formula  case  functional  remark  result
free-standing (001) slab of polar orthorhombic (Pca21) ZrO2 with 12 cation layers  polar axis along c, 1×2 supercell, 1 O²⁻ transferred from the negative to the positive surface per 53 Å²  r²SCAN+rVV10  not checked against measurements  interlayer spacing between cation layers 1 and 2 (numbered from the positively polarized surface) 2.572 Å; interlayer spacing between cation layers 2 and 3 (numbered from the positively polarized surface) 2.511 Å; interlayer spacing between cation layers 3 and 4 (numbered from the positively polarized surface) 2.511 Å; interlayer spacing between cation layers 4 and 5 (numbered from the positively polarized surface) 2.537 Å; interlayer spacing between cation layers 5 and 6 (numbered from the positively polarized surface) 2.537 Å; interlayer spacing between cation layers 6 and 7 (numbered from the positively polarized surface) 2.540 Å
freestanding Hf0.5Zr0.5O2 membrane with (-111) faces and 5 cation layers, derived from the monoclinic P21/c polymorph  alternate-plane Hf/Zr ordering, ε_biaxial = +3%, bare surfaces  r²SCAN+rVV10  not checked against measurements  cation interlayer distance d_1,2, counted from the surface and averaged over the two sides of the slab 3.094 Å; cation interlayer distance d_2,3, counted from the surface and averaged over the two sides of the slab 3.080 Å
freestanding HfO2 membrane with (010) faces and 6 cation layers, derived from the monoclinic P21/c polymorph  uncovered surfaces, 2×1 periodic cell  r²SCAN+rVV10  not checked against measurements  cation interlayer distance d_1,2, counted from the surface and averaged over the two sides of the slab 2.380 Å; cation interlayer distance d_2,3, counted from the surface and averaged over the two sides of the slab 2.642 Å; cation interlayer distance d_3,4, counted from the surface and averaged over the two sides of the slab 2.571 Å